crystal & symmetry & system & method & mean outward relaxation of the nearest neighbours around the defect [angstrom] & max. displacement of host atoms [angstrom] \\
\hline
In$_{8}$P$_{7}$Sb & R3m & neutral point defect $\mathrm{Sb_{P}}$ (site 6 of 7), 48-site supercell & DFT (r2SCAN) & 0.195 & 0.292 \\